Computed values

HSE12s gives Ta3N5 (space group Cmcm) a calculated minimum vertical band gap of 2.515 eV.

r2SCAN+rVV10 gives monoclinic Sn3Cd3Se2Te4 (space group Cm, No. 8) a formation energy per atom of -0.39 eV atom⁻¹.

optPBE-vdW gives Hf3ZrSe3Te5 (space group P3m1) (at 2 GPa) a volume of 27.9 Å³/atom.

MACE-MPA-0 (machine-learned potential) gives hexagonal W3Co2Al3 (space group P-62m, No. 189) (+2.4% equibiaxial strain in (11-20)) a volume of 14.4 Å³/atom.